compound & system & functional & remark & surface energy relative to the bulk and H2 molecules [J/m²] \\
\hline
4H-SiC(10$\bar{1}$0) & H-terminated 8.0 Å slab & PBE+D3 & doubtful: it includes the strain energy of another functional's geometry & 0.049 \\